PBEsol+DMFT gives the (10-10) surface of TaFeB (P-62m) (5.1 Å film) a long-time d-shell moment in the paramagnet (maximum over sites) of 0.879 μ_B, a largest instantaneous d-shell magnetic moment of 1.968 μ_B and a quasiparticle mass enhancement of 1.714.
DFT-PBEsol gives intermetallic MgGa$_{3}$ (I4/mmm) a density of states within about 0.4 eV of the Fermi energy of 0.348 states/eV per atom.
DFT-r2SCAN gives the (001) surface of HfTa6Mo2 (C2/m) (9.4 Å film) a surface formation energy of 2.76 J/m2.
DFT-PBEsol predicts that a neutral vacancy on the Nb sublattice in intermetallic Zr$_{2}$Nb (P4/nmm) (Nb-rich environment, 24 atoms per supercell) has an E$_{form}$ of 2.10 eV.
DFT-PBEsol predicts that a neutral vacancy on the Bi sublattice (6-fold site) in rhodium bismuth sulfide Rh$_{3}$Bi$_{2}$S$_{2}$ (R-3m) (28-atom supercell, elemental reference states) has an E$_{form}$ of 1.94 eV.
mBEEF gives a Ta-on-In substitution in rock-salt InAs (Fm-3m) (1/16 substitution) (remark: doubtful: it includes the strain energy of another functional's geometry) a substitution energy E$_{sub}$ of -0.05 eV.
DFT-r2SCAN gives Bi5Sb7 (Cm) a calculated VBM–CBM gap of 0.00 eV.
PET-OMat-S (machine-learned potential) gives a neutral Ta-on-Co antisite in TaCo2Cu (P4/mmm) (32-atom cell, from the pure elements) an E$_{form}$ of 1.77 eV.
r2SCAN+rVV10 predicts that an Ir-on-As substitution (site 3 of 4) in As1 S2 (P2$_{1}$) (1/8 substitution) has an a of 7.032 Å, a lattice parameter b of 10.11 Å, a cell length c of 7.530 Å, an average nearest-neighbor distance at the 3-coordinate dopant site of 2.335 Å and a relative change in volume per atom of -5.796 %.
DFT-r2SCAN predicts that a (010)-oriented surface of magnesium tin zinc oxide MgSnZn$_{2}$O$_{4}$ (Cm) (film 6.7 angstroms in thickness) has an electron affinity χ of 2.22 eV.
DFT (LDA) predicts that a (11-20)-oriented surface of indium selenide In$_{2}$Se (P-3m1) (film 8.1 angstroms in thickness) has a density of states within about 0.2 eV of the Fermi energy of 0.066 states/eV per atom.
DFT-PBEsol predicts that an In3 Sb1 Te2(10-10) slab (P-3m1) (film 11.2 angstroms in thickness) (remark: doubtful) has a density of states within about 0.2 eV of the Fermi energy of 0.393 states/eV per atom.
HSE12s gives an Al2 Cu1 Ga1 Ir2 Ti3(010) slab (Amm2) (film 6.2 angstroms in thickness) a density of states within about 0.2 eV of the Fermi energy of 0.579 states/eV per atom.
HSEsol predicts that Sb substituting for As in AsP3 (Cm) (1 in 12) has a calculated energy separation between the highest filled and lowest empty states of 0.107 eV.
DFT-PBEsol gives the (11-20) surface of Zr2TaC2N (P3m1) (8.1 Å film) a calculated VBM–CBM gap of 0.00 eV.
DFT-HSE06 gives a neutral Pt-on-Al antisite in MgPt2Al (P4/mmm) (32-atom cell) a density of states within about 0.4 eV of the Fermi energy of 0.194 states/eV per atom.
mBEEF predicts that a (100)-oriented surface of rhodium niobium oxide RhNbO$_{4}$ (I4$_{1}$md) (film 10.1 angstroms in thickness) has a WF of 6.35 eV.
DFT-r2SCAN predicts that an intermetallic Co$_{3}$Pt$_{3}$Ni$_{2}$(100) slab (Immm) (film 9.1 angstroms in thickness) has a density of states within about 0.2 eV of the Fermi energy of 0.866 states/eV per atom, a spin polarization ratio near the Fermi energy of -71.66 % and a largest local magnetic moment (spin contribution) of 2.230 μ_B.
DFT-r2SCAN gives N substituting for O (site 1 of 4) in K3V5O14 (P31m) (1 in 28) an a of 8.658 Å, a cell length c of 5.078 Å, a mean dopant–nearest-neighbour distance of 1.719 Å and a relative change in volume per atom of 0.589 %.
PBEsol+DMFT predicts that the (110) surface of Ni2P2O7 (C2/m) (5.0 Å film) (remark: not the ground state) has a long-time d-shell moment in the paramagnet (maximum over sites) of 1.913 μ_B and a largest instantaneous d-shell magnetic moment of 1.936 μ_B.
DFT (LDA) predicts that a Sr-on-Mo substitution in γ-MoC (P-6m2) (1/18 substitution) has a density of states within about 0.4 eV of the Fermi energy of 0.392 states/eV per atom.
TASK predicts that a Nb-on-Os substitution in Br3 Cl1 Os1 (Cc) (1/6 substitution) has a total spin magnetic moment of the cell of 9 μ_B and a largest local magnetic moment (spin contribution) of 1.488 μ_B.
DFT-r2SCAN gives a F-on-O substitution in Ba2 Cd1 O6 Po1 (Fm-3m) (1/24 substitution) an a of 8.578 Å, an average nearest-neighbor distance at the 2-coordinate dopant site of 2.240 Å and a relative change in volume per atom of 1.361 %.
DFT-PBEsol gives a neutral vacancy on the Cu sublattice (5-fold site) in strontium silver copper phosphide Sr$_{2}$AgCu$_{3}$P$_{4}$ (P-4m2) (calculated in a cell of 30 atoms) a density of states within about 0.4 eV of the Fermi energy of 0.369 states/eV per atom.